{"formula": "SbTeCl", "sg": "P3m1", "xc": "derived from G0W0@r2SCAN (with r2SCAN's spin-orbit coupling added)", "calculated mismatch between 1.7 eV and the gap by G0W0 with spin-orbit coupling [eV]": 0.23}
{"formula": "KGeSiH", "sg": "P3m1", "xc": "derived from G0W0@r2SCAN (with r2SCAN's spin-orbit coupling added)", "calculated mismatch between 1.7 eV and the gap by G0W0 with spin-orbit coupling [eV]": 0.14}
{"formula": "BaMgBiH", "sg": "P3m1", "xc": "derived from G0W0@r2SCAN (with r2SCAN's spin-orbit coupling added)", "calculated mismatch between 1.7 eV and the gap by G0W0 with spin-orbit coupling [eV]": 0.24}
{"formula": "CdAs2", "sg": "Pna21", "xc": "derived from G0W0@r2SCAN (with r2SCAN's spin-orbit coupling added)", "calculated mismatch between 1.7 eV and the gap by G0W0 with spin-orbit coupling [eV]": 0.05}
{"formula": "KAuHg2H2", "sg": "Immm", "xc": "derived from G0W0@r2SCAN (with r2SCAN's spin-orbit coupling added)", "calculated mismatch between 1.7 eV and the gap by G0W0 with spin-orbit coupling [eV]": 0.43}